Calculated properties

formula  symmetry  case  method  remark  result
Ti₃Nb₂Al₂C₃  R3̄m, No. 166  neutral Ti(Al), 40-atom simulation cell  WC  -  D(E) averaged from about 0.4 eV below to about 0.4 eV above EF 0.437 states/eV per atom
mercuric sulfide  Pmn2₁, No. 31  Ga(Hg) (4-fold site), on 1 of 12 sublattice sites  DFT-LDA  -  calculated energy of the lowest unoccupied state relative to the highest occupied state 0.000 eV
Ti₆C₃N₂  C2/m, No. 12  -  SG4  doubtful: it includes the strain energy of another functional's geometry  formation energy from the elements -1.31 eV per atom
Zr₃SSe₃Te₂  P3m1, No. 156  Nb(Zr) (site 3 of 3), on 1 of 12 sublattice sites  rMS-RPBEl  -  D(E) averaged from about 0.4 eV below to about 0.4 eV above EF 0.310 states/eV per atom
(1 1 1) MnIr₃ surface  Pm3̄m, No. 221  8.7 Å thin film  r²SCAN+rVV10  doubtful: it includes the strain energy of another functional's geometry  surface energy σ 2.73 J m-2
(0 1 0) Ba₃Ga₂Ge₂ surface  Immm, No. 71  7.5 Å thin film  WC  doubtful: it includes the strain energy of another functional's geometry  surface energy σ 0.99 J m-2
KTO  C2/m, No. 12  Ti(Ta) (5-fold site), doped with 12.5% titanium  r²SCAN  -  total spin magnetic moment of the cell 1 μ_B; largest on-site spin moment 0.241 μ_B
BaAgP  P63/mmc  (11-20) surface, 11.1 Å film  r²SCAN+SOC  -  electron affinity (EA) 2.90 eV
(112̄0) InSn₃ surface  P6̄m2, No. 187  6.6 Å thin film  GGA-PBEsol  -  work function Φ 4.14 eV
(1 0 0) SrPdNiSb₂ surface  P4/nmm, No. 129  6.8 Å thin film  r²SCAN  -  ⟨dNN⟩ 2.712 Å; film thickness measured between the outermost atomic centers 5.167 Å; minimum atomic pair distance r_min 2.435 Å
HZO  Pmn2₁, No. 31  -  r²SCAN+rVV10  doubtful: it includes the strain energy of another functional's geometry  enthalpy of mixing ΔH_mix from the Pnma end members HfO₂ and ZrO₂ 1.344 meV atom⁻¹
(1 1 0) RbNa₂Bi surface  Fm3̄m, No. 225  11.3 Å thin film  HISS  -  calculated minimum direct energy gap 0.545 eV
VPt2Pd  P4/mmm  neutral V-on-Pd antisite, 32-atom cell  vdW-DF2  -  D(E) averaged from about 0.4 eV below to about 0.4 eV above EF 1.088 states/eV per atom; spin polarization near EF 53.43 %; total spin magnetic moment of the cell 11.11 μ_B; largest on-site spin moment 1.498 μ_B
Ca2Pt4AuSn3  P-4m2  neutral Pt vacancy (site 1 of 3), 30-atom cell  HSE  -  D(E) averaged from about 0.4 eV below to about 0.4 eV above EF 0.388 states/eV per atom
(1 0 0) Zr₂Zn₃ surface  P4/mbm, No. 127  12.9 Å thin film  r²SCAN+D3(BJ)-ATM  -  surface energy σ 2.07 J m-2
MgZn4O5  Immm  Al substituting for Zn (site 1 of 2), 1 in 20  optB88-vdW  doubtful: it includes the strain energy of another functional's geometry  substitution energy E_sub -2.87 eV
(1 0 0) YMnFeGe₂ surface  I4̄m2, No. 119  7.8 Å thin film  r²SCAN  -  surface energy σ 1.63 J m-2
ZrTiSe₄  C2/m, No. 12  two-dimensional crystal, 1L nanosheet  rVV10  -  calculated band gap 0.00 eV
Ga₅Al₃Sb₈  Cm, No. 8  neutral V(Sb) (site 7 of 8), vs. pure elements, 48 atoms/cell  DFT-LDA  doubtful: it includes the strain energy of another functional's geometry  formation energy E_f 3.23 eV
Ba₂OFAt  C2/m, No. 12  La(Ba) (5-fold site), on 1 of 12 sublattice sites  r²SCAN  doubtful: the result may have an error that comes from the set-up or the analysis  largest on-site spin moment 0.058 μ_B
(1 0 0) LaAu₂Ag₂ surface  I4/mmm, No. 139  10.0 Å thin film  r²SCAN  -  ⟨dNN⟩ 2.840 Å; film thickness measured between the outermost atomic centers 8.100 Å; minimum atomic pair distance r_min 2.726 Å
Cd5Zn5S8Te2  P1  Sb substituting for Cd (site 5 of 5), 1 in 10  HSE  doubtful  calculated largest spacing between adjacent energy levels near the Fermi level 0.954 eV
In₃As₂P  Cmc2₁, No. 36  -  GFN1-xTB (tight binding)  -  Voigt–Reuss–Hill shear modulus 17.24 GPa; aggregate Young's modulus Y (VRH) 47.04 GPa; maximum zone-centre vibrational frequency of the computational cell 334.9 cm^-1; enthalpy of mixing ΔH_mix from the P63mc end members InP and InAs -22.47 meV atom⁻¹; Poisson's ratio (Voigt–Reuss–Hill average) 0.364; theoretical Vickers hardness (Hv, empirical model) 2.603 GPa
(1 1 0) NbCo₂Al₃ surface  P4/mmm, No. 123  4.0 Å thin film  r²SCAN  -  surface energy σ 2.20 J m-2
Co₄PdPt₃  Cm, No. 8  -  GGA-PBEsol  -  D(E) averaged from about 0.4 eV below to about 0.4 eV above EF 1.033 states/eV per atom; spin polarization near EF -64.33 %; largest on-site spin moment 1.908 μ_B
dhcp FeH  P63/mmc  (11-20) surface, 5.2 Å film  HISS  -  work function Φ 3.37 eV
Ba₂TiNbO₆  P4/mmm, No. 123  -  r²SCAN  -  D(E) averaged from about 0.4 eV below to about 0.4 eV above EF 0.208 states/eV per atom
(0 1 0) VFe₂Pd₆ surface  Fmmm, No. 69  11.2 Å thin film  GGA-PBEsol  doubtful  surface energy σ 1.61 J m-2
(0 1 0) Ga₂Ge₂O₇ surface  C2/m, No. 12  8.5 Å thin film  HSE  -  ⟨dNN⟩ 1.775 Å; film thickness measured between the outermost atomic centers 7.401 Å; minimum atomic pair distance r_min 1.726 Å
(112̄0) Y₅N surface  R3̄m, No. 166  5.2 Å thin film  HSE  -  D(E) averaged from about 0.2 eV below to about 0.2 eV above EF 1.198 states/eV per atom
wurtz-stannite MgCu₂SiS₄  -  Ni(Si), on 1 of 4 sublattice sites  r²SCAN  -  lattice parameter along the a axis 7.530 Å; b 6.418 Å; c-axis length 6.182 Å; doped-site bond distance d_avg, averaged over the 4 nearest neighbours 2.202 Å; atomic volume change ΔΩ/Ω0 0.210 %
nickel(II) telluride  R3m, No. 160  Se(Te), on 1 of 15 sublattice sites  r²SCAN  -  lattice parameter along the a axis 10.43 Å; c-axis length 3.603 Å; doped-site bond distance d_avg, averaged over the 5 nearest neighbours 2.485 Å; atomic volume change ΔΩ/Ω0 -1.117 %